Simulation summary

SnAlCuSe₄ in I4̄
functional: r²SCAN+rVV10
pressure coefficient of the highest-frequency mode: 8.1 cm-1/GPa
−d ln ω_max/d ln V: 0.96
γ_min for phonon modes with ω ≥ 50 cm-1: 0.0
modulus of volume elasticity: 42 GPa

Cu₂O in I4₁/amd
functional: r²SCAN
pressure coefficient of the highest-frequency mode: 2.4 cm-1/GPa
−d ln ω_max/d ln V: 0.22
γ_min for phonon modes with ω ≥ 50 cm-1: -4.2
modulus of volume elasticity: 60 GPa
lab value: Cu2O (Cu2O type, Pn-3m): bulk modulus 111.96 GPa (adiabatic, Hill average from single-crystal elastic constants, ultrasonic pulse)

ThSO₆H₂ in Pnma
functional: r²SCAN
pressure coefficient of the highest-frequency mode: -7.4 cm-1/GPa
−d ln ω_max/d ln V: -0.10
γ_min for phonon modes with ω ≥ 50 cm-1: -1.8
modulus of volume elasticity: 49 GPa

Ag₂CaGe₂ in I4/mmm
functional: r²SCAN
pressure coefficient of the highest-frequency mode: 6.3 cm-1/GPa
−d ln ω_max/d ln V: 1.75
γ_min for phonon modes with ω ≥ 50 cm-1: 1.75
modulus of volume elasticity: 73 GPa

ZnBa₂PN in P2₁/m
functional: r²SCAN+rVV10
pressure coefficient of the highest-frequency mode: 6.6 cm-1/GPa
−d ln ω_max/d ln V: 0.60
γ_min for phonon modes with ω ≥ 50 cm-1: 0.0
modulus of volume elasticity: 50 GPa

double perovskite NdSr₂SbO₆
functional: r²SCAN
pressure coefficient of the highest-frequency mode: 6.4 cm-1/GPa
−d ln ω_max/d ln V: 1.21
γ_min for phonon modes with ω ≥ 50 cm-1: 0.1
modulus of volume elasticity: 137 GPa

poitevinite (CuSO₄·H₂O)
functional: r²SCAN
pressure coefficient of the highest-frequency mode: 17.5 cm-1/GPa
−d ln ω_max/d ln V: 0.22
modulus of volume elasticity: 42 GPa

MnBi₄S₇ in C2/m
functional: r²SCAN
pressure coefficient of the highest-frequency mode: -1.1 cm-1/GPa
−d ln ω_max/d ln V: -0.14
γ_min for phonon modes with ω ≥ 50 cm-1: -0.85
modulus of volume elasticity: 37 GPa

HgMgSe₂ in Pmn2₁
functional: r²SCAN+rVV10
pressure coefficient of the highest-frequency mode: 7.5 cm-1/GPa
−d ln ω_max/d ln V: 1.28
γ_min for phonon modes with ω ≥ 50 cm-1: -2.1
modulus of volume elasticity: 51 GPa

Ta₇GdO₁₉ in P6̄c2
functional: r²SCAN
pressure coefficient of the highest-frequency mode: 4.6 cm-1/GPa
−d ln ω_max/d ln V: 0.93
γ_min for phonon modes with ω ≥ 50 cm-1: -2.0
modulus of volume elasticity: 202 GPa

Sn₂Ni₂BaO₇ in I4/mmm
functional: r²SCAN+U
pressure coefficient of the highest-frequency mode: 8.2 cm-1/GPa
−d ln ω_max/d ln V: 1.84
γ_min for phonon modes with ω ≥ 50 cm-1: 0.4
modulus of volume elasticity: 165 GPa

CuGeAsSe in R3m
functional: r²SCAN
pressure coefficient of the highest-frequency mode: 5.6 cm-1/GPa
−d ln ω_max/d ln V: 1.38
γ_min for phonon modes with ω ≥ 50 cm-1: -1.4
modulus of volume elasticity: 70 GPa